PBEsol on r2SCAN+rVV10 geometries run on w-Ga0.750Sc0.250N with a 180° domain wall on (10-10), the zigzag inversion boundary IDB*, one random arrangement of 216 sites (remark: not checked against measurements) finished: γDW = 207 mJ/m²
GGA-PBEsol run on monoclinic HfO2 (P21/c), clamped to the polar phase's (101) plane at 0% biaxial strain, in its own lowest orientation (remark: not checked against measurements; the monoclinic phase is strongly distorted; linear only in small fields; functionals disagree widely) finished: direction-averaged clamped-strain static permittivity = 158.4, static permittivity normal to the film (at fixed strain, with its long axis at about 45° to the film's normal, its twofold axis in the film's plane and the normal within its acute angle) = 88.1, lowest principal static κ at fixed strain = 17.1, intermediate principal component of the static permittivity tensor (clamped) = 31.0, largest principal static dielectric constant at fixed strain = 427.2
transition-state theory on optB88-vdW//r2SCAN+rVV10 run on clean Cu(111) surface, reaction [CO2]H* + RuO4 → [CO2]ORuO2(OH)* at a full inhibitor layer of HCOOH (bound by HCOOH → CHO2* + ½ H2; 6.7 per nm²), 1.48 nm² cell, gas at 10 Pa (remark: not checked against measurements; with estimated vibrations) finished: log10 of net reaction events per site per second at 150 °C, disregarding competing reactions = 0.7, log10 of net reaction events per site per second at 250 °C, disregarding competing reactions = -0.4, log10 of net reaction events per site per second at 350 °C, disregarding competing reactions = -2.2
B2GP-PLYP-D3(BJ)//ωB97X-D3(BJ) run on gaseous AuMe3(PMe3), name: trimethyl(trimethylphosphine)gold (remark: not checked against measurements; the ion is at best metastable; a dipole-bound anion wouldn't show in this basis) finished: EA (adiabatic, anion made up of loosely associated fragments) = -0.30 eV
GGA-PBEsol run on tetragonal (P42/nmc) ZrO2 co-doped with La on 6.25% and Ga on 6.25% of the cation sites, with compensating vacancies on 3.12% of the O sites, stress-free, one quasi-random Zr28La2Ga2O62 cell (remark: not checked against measurements) finished: minimum pseudocubic lattice parameter = 5.102 Å, median of the three pseudocubic lattice parameters = 5.150 Å, long-axis lattice parameter of the pseudocubic cell = 5.152 Å
CCSD(T)-corrected RPA+rSE//r2SCAN+rVV10 run on Si(100)-(2×1) with one NH2 and one H on each dimer (NH2 all on the same side of the row) and adsorbed HF, coverage 0.85 per nm², intact (remark: not checked against measurements) finished: adsorption energy, defined as E(adsorbate/surface) − E(surface) − E(free adsorbate) = -0.66 eV
HISS run on O-site N dopant in amorphous InGaZnO (In/Ga/Zn = 5/1/3), at an O site originally bonded to Zn at 2.06 Å, In at 2.09 Å, In at 2.12 Å, In at 2.46 Å (remark: a learned potential made the glass; not checked against measurements, and a related check on crystals missed; one site in one model) finished: O-vacancy filling reaction energy vs. ½N2 (q_empty = 0, q_filled = -1, EF at CBM, favorable below zero) = 0.60 eV
r2SCAN+rVV10 run on otherwise clean germanium(001)-2×1, strained by −1.5% in-plane, reaction H* + H* → H2(g) (recombinative desorption) at the two atoms of one dimer (Ge-H and Ge-H), 2.48 nm² cell (remark: other bonds change too; the surface rearranged as it relaxed) finished: zero-point energy correction to the activation energy = -0.11 eV, ΔZPE of reaction (to separated products) = -0.13 eV
a collision-limit estimate on CCSD(T)//PBE0-D3(BJ) run on gas-phase reaction TeF → Te + F (remark: not checked against measurements; spin-orbit coupling is treated only roughly) finished: maximum possible log10 k∞ at 200 °C, k∞ in s⁻¹ = -21.5, maximum possible log10 k∞ at 300 °C, k∞ in s⁻¹ = -15.1, maximum possible log10 k∞ at 400 °C, k∞ in s⁻¹ = -10.6
LDA run on Ga0.75Sc0.25N (wurtzite), B content 2.08% of cation sites, stress-free, one quasi-random Ga35Sc12BN48 cell (remark: not checked against measurements) finished: static dielectric constant perpendicular to c at fixed strain = 10.75, ε33^S (static) = 13.04
PBE0-D3(BJ)//ωB97X-D3(BJ) run on the gas-phase dissociative electron attachment e⁻ + RuH2(PF3)3 → RuH2(PF3)2⁻ + PF3 (remark: not checked against measurements) finished: thermochemical threshold at 0 K = -0.13 eV
RPBE//PBE0-D3(BJ) run on gas-phase reaction AlH2(dmap) → AlH(CH3N(CH2)CH2CH(CH3)O) + H2, dmap: 1-dimethylamino-2-propoxide (remark: the same calculation in ωB97M-V missed its lab check on main-group barriers) finished: single-step activation enthalpy at 298 K = 196.7 kJ mol⁻¹
HSE06 on r2SCAN geometries run on Cd interstitial in hydrogenated amorphous silicon carbonitride (a-SiCN:H, 39 at.% H), charge 0, mean over cells' lowest sites (remark: not checked against measurements; the glass is a bond-switching model) finished: solution energy relative to a free Cd atom = 0.12 eV
ωB97M-V//ωB97X-D3(BJ) run on gas-phase dissociation ScCl3(SMe2) → ScCl2(SMe2) + Cl (remark: not checked against measurements) finished: 0 K bond dissociation energy = 5.26 eV
ωB97M-V/SMD//B3LYP-D4 run on Hf(OH)3-NH2 + OH⁻ reaction in water (Hf–N cleavage, cluster model of an oxidized Hf nitride surface), 3 further explicit waters, etchant at 1 mol/L, hydrolysis (remark: this method missed its lab check; includes the metal's uptake of water; the metal may hold too few waters) finished: electronic energy of the reactant complex relative to the isolated reactants = -221.1 kJ mol⁻¹, ΔE‡ for Hf–N cleavage relative to separated reactants = -180.5 kJ mol⁻¹, ΔEel(separated reactants → product complex) = -206.8 kJ mol⁻¹
dielectric-dependent range-separated hybrid r2SCAN run on gallium vacancy in free-standing single-layer GaSe finished: favoured charge state q for EF in the middle of the gap = -1 e, stable charge state, max. = 1 e, q_min (stable charge states) = -2 e
ωB97X-D3(BJ) run on gaseous n-C3F7, name: heptafluoropropyl radical finished: minimum C atomic spin population (Hirshfeld) = 0.03, highest Hirshfeld spin population among the carbon atoms = 0.65
ωB97M-V/C-PCM//B3LYP-D4 run on H3PO4-assisted hydrolysis of the Si–N bond in the silicon nitride cluster model Si(NH2)3-NH2 in aqueous solution, 3 further explicit waters, etchant at 1 mol/L, associative path (remark: this method missed its lab check; the change with temperature is unreliable; ωB97M-V's Si-N barriers are far below those from measured etch rates) finished: log10 of the Eyring rate constant per bond (s⁻¹) at 80 °C and 1 M etchant = 4.9, log10 of the Eyring rate constant per bond (s⁻¹) at 160 °C and 1 M etchant = 4.9
HSE06 on r2SCAN geometries run on amorphous multicomponent oxide with In, Ga and Zn cations in a mole ratio of 3:1:2, Zn atom (bonded to 5 O; to 6 O without the defect; 2.53 Å from the defect) at an O vacancy holding one H (charge +1; as H on metal; the missing O was bonded to 1 In and 3 Zn; nearest metals Zn at 2.0 Å, In at 2.1 Å, Zn at 2.4 Å, Zn at 2.5 Å and Zn at 3.4 Å) (remark: such values missed their lab check; a learned potential made the glass) finished: C_Q (e²qQ/h) of ⁶⁷Zn = 26.9 MHz
rev-vdW-DF2 run on H loss from cyclo[C(CHCH2)CHCHCHCHCH]* to the surface, giving cyclo[C(CHCH)CHCHCHCHCH]* + H*, on Mo(321) finished: C-H separation at the saddle point for the dissociating bond = 1.72 Å, absolute value of the transition-state imaginary frequency, frozen slab = 919 cm-1, net Bader charge of the adsorbate at the transition state = -1.94 e, ZPVE correction to the forward barrier height = -0.21 eV
HSE run on ordered Hf0.5Zr0.5O2 in Pc, oxygen–oxygen complex (O_i–O_i), polar orthorhombic phase, Hf and Zr in alternate (001) planes, charge +1, spin 1/2, about C1 symmetry, nucleus: O with 1 O at 1.43 Å, 2 Hf at 2.08 to 2.15 Å and 1 Zr at 2.74 Å, part of the defect, 3.2 Å from the atom with the most spin (remark: this charge is never the stable one) finished: isotropic part of the ¹⁷O hyperfine tensor = -4.00 MHz, anisotropic ¹⁷O hyperfine coupling constant b (A∥ = a + 2b) = -5.39 MHz, CQ(¹⁷O) = -17.3 MHz, EFG asymmetry (Vxx − Vyy)/Vzz = 0.22, local spin population from Voronoi analysis = 0.027 electrons, spin-up minus spin-down s occupation in the atom's PAW sphere = 0.001 electrons
rev-vdW-DF2 run on decomposition of adsorbed Mo(OH) to adsorbed MoO and adsorbed H on the silicon-terminated (10-11) face of hexagonal MoSi2 (remark: this method missed its lab check) finished: barrier height from the adsorbed reactant to the transition state = 0.90 eV
HSE06-D3(BJ)//r2SCAN+rVV10 run on unpassivated clean AlAs(110) surface, reaction Si (adatom) + Al (top layer) → Si (top layer) + Al (adatom) (an adatom's exchange into the top layer), 1.36 nm² cell (remark: not checked against measurements) finished: reaction energy = -0.01 eV
PBE0-D3(BJ)//ωB97X-D3(BJ) run on the gas-phase dissociative electron attachment e⁻ + BF3 → BF2 + F⁻ (remark: not checked against measurements) finished: thermochemical threshold at 0 K = 3.89 eV
PBEsol + Boltzmann transport with a constant mean free path run on CaIrSi3 in I4mm, r2SCAN structure (remark: the same calculation in r2SCAN missed its lab check) finished: ordinary Hall coefficient R0 at 295 K in a weak field parallel to a (negative for electron-like carriers) = 2.85 ×10⁻¹⁰ m³/C, RH (ordinary, B → 0, B ∥ c, T = 295 K, negative if electron-like) = 0.404 ×10⁻¹⁰ m³/C, 295 K ordinary Hall coeff. (low field, avg. over directions, − for electrons, + for holes) = 2.04 ×10⁻¹⁰ m³/C
LAK run on La3Pt4 in R-3, r2SCAN structure finished: Fermi velocity averaged over the Fermi surface = 3.70 ×10⁵ m/s
B3LYP-D4/C-PCM run on water-solvated Si(OSiH3)2(OH)-Cl, before any attack on the bond shown by the dash finished: Si–Cl_LG distance (LG: leaving group) = 2.073 Å
LAK on r2SCAN geometries run on amorphous multicomponent oxide with In, Ga and Zn cations in a mole ratio of 3:1:1, O atom (bonded to 2 In and 1 Zn; 3.55 Å from the defect) at interstitial H (charge -1; as H on metal; nearest metals In at 1.9 Å, In at 2.1 Å, In at 2.9 Å, In at 3.2 Å and In at 3.7 Å) (remark: such values missed their lab check; a learned potential made the glass; usually not the lowest form at this charge; includes a lasting rearrangement of the glass) finished: ¹⁷O NMR quadrupolar coupling parameter C_Q = 4.59 MHz
rev-vdW-DF2 run on Si2* cracking to 2 atomic Si* on an Al3Sc(111) slab with an Al/Sc mixed termination (remark: this method missed its lab check; the saddle has no imaginary mode on a rigid slab; the barrier may be too low, as DFT didn't follow the whole path) finished: barrier height from the adsorbed reactant to the transition state = 0.15 eV
r2SCAN+rVV10 run on bilayer of α-In2Se3-type In2S3 (fourfold side down) with its upper layer shifted 5/12 of the cell's long diagonal from AbBcA AbBcA stacking, sites lettered from the bottom, anions in capitals, AbBcA BcCaB is at 1/3 (remark: not checked against measurements; rough, as the gap is nearly or fully closed; a layer's own planes slip at some shifts, so it may keep its form only by symmetry) finished: energy relative to AbBcA BcCaB stacking = 10.35 meV per unit cell, interlayer distance between facing atomic planes = 3.045 Å, dipole potential step (upper vacuum relative to lower vacuum) = -3163.7 mV
r2SCAN+rVV10 run on lone ruthenium adatom on suspended monolayer 1H-WSe2 with a tungsten monovacancy (remark: this method missed its lab check) finished: maximum binding energy over all sites, relative to the free atom (positive = bound) = 10.20 eV, energy at the most stable site relative to bulk Ru = -3.53 eV, ΔE_min (ref. adatom on pristine sheet) = -8.02 eV
HSE06-D3(BJ)//r2SCAN+rVV10 run on clean Ge(001)-(2×1) with its surface layer replaced by Si, reaction SiH3CH3(g) → SiH2CH3* + H* (dissociative adsorption) at the two atoms of one dimer (bare Si and bare Si), 2.56 nm² cell (remark: not checked against measurements) finished: pre-reaction adsorption energy, negative when bound = -0.71 eV, product energy referenced to the separated reactants = -2.41 eV